We ran HSE06, on the structure from r2SCAN+U on NaBiFeNbO6 (space group R3) and found that its clamped-ion dielectric permittivity ε(∞) is 5.11. We ran HSEsol on Ti2V3O10 (space group Pmn2_1) and found that its clamped-ion dielectric permittivity ε(∞) is 6.70, its lowest optical phonon frequency at Γ is 89 cm-1, its maximum zone-center phonon frequency with LO-TO splitting is 889 cm-1, its average polar-mode frequency ⟨ω⟩ is 169 cm-1 and its maximum refractive index n over all polarization directions is 2.63. We ran HSE06, on the structure from r2SCAN+U on Mg3NiO4 (space group Pm-3m) and found that its clamped-ion dielectric permittivity ε(∞) is 3.54. When HgBe3Te4 (space group I-42m) is calculated with HSEsol, the clamped-ion dielectric permittivity ε(∞) is 7.88, the lowest optical phonon frequency at Γ is 58 cm-1 and the maximum zone-center phonon frequency with LO-TO splitting is 513 cm-1. We ran HSE on RbLi3Lu2O5 (space group Cmcm) and found that its clamped-ion dielectric permittivity ε(∞) is 3.22, its lowest optical phonon frequency at Γ is 37 cm-1 and its maximum zone-center phonon frequency with LO-TO splitting is 683 cm-1. When nickel tantalate (NiTa2O6) (space group Pbcn) is calculated with HSE06, on the structure from r2SCAN, the clamped-ion dielectric permittivity ε(∞) is 4.85. When BaCa3Sc2Ta2O12 (space group Pn-3) is calculated with r²SCAN, the clamped-ion dielectric permittivity ε(∞) is 4.38, the lowest optical phonon frequency at Γ is -76 cm-1 and the maximum zone-center phonon frequency with LO-TO splitting is 814 cm-1. When Hg5Zn7S12 (space group P2_1) is calculated with r2SCANh, the clamped-ion dielectric permittivity ε(∞) is 6.10, the lowest optical phonon frequency at Γ is 26 cm-1 and the maximum zone-center phonon frequency with LO-TO splitting is 337 cm-1. When CsBa2SiO4F (space group I4/mcm) is calculated with r²SCAN, the clamped-ion dielectric permittivity ε(∞) is 3.15, the lowest optical phonon frequency at Γ is 49 cm-1 and the maximum zone-center phonon frequency with LO-TO splitting is 936 cm-1. We ran r2SCANh on Mg3Si5As6 (space group R3) and found that its clamped-ion dielectric permittivity ε(∞) is 8.87, its lowest optical phonon frequency at Γ is 80 cm-1 and its maximum zone-center phonon frequency with LO-TO splitting is 465 cm-1. We ran HSE06, on the structure from r2SCAN+U on Ca4CrRhV2O12 (space group P-1) and found that its clamped-ion dielectric permittivity ε(∞) is 6.83. When Ba5Ta4O15 (space group P-3m1) is calculated with r2SCANh, the clamped-ion dielectric permittivity ε(∞) is 4.21, the lowest optical phonon frequency at Γ is 67 cm-1 and the maximum zone-center phonon frequency with LO-TO splitting is 882 cm-1. We ran r2SCAN+U on Li5Cu3Ti4O12 (space group C2/m) and found that its clamped-ion dielectric permittivity ε(∞) is 5.25, its lowest optical phonon frequency at Γ is 68 cm-1, its maximum zone-center phonon frequency with LO-TO splitting is 784 cm-1, its wavenumber of the lowest infrared-active vibration is 74 cm-1 and its Δn(0) is 2.18. When ilmenite-type TiSnO3 (space group R-3) is calculated with r2SCANh, the clamped-ion dielectric permittivity ε(∞) is 4.87, the lowest optical phonon frequency at Γ is 76 cm-1 and the maximum zone-center phonon frequency with LO-TO splitting is 758 cm-1. When ZnGa2SnP4 (space group I-4) is calculated with r2SCANh, the clamped-ion dielectric permittivity ε(∞) is 9.30, the lowest optical phonon frequency at Γ is 97 cm-1 and the maximum zone-center phonon frequency with LO-TO splitting is 394 cm-1. When Li2MgHfNb2W3O18 (space group P3) is calculated with r²SCAN, the clamped-ion dielectric permittivity ε(∞) is 4.89, the lowest optical phonon frequency at Γ is 67 cm-1, the maximum zone-center phonon frequency with LO-TO splitting is 985 cm-1 and the average polar-mode frequency ⟨ω⟩ is 163 cm-1.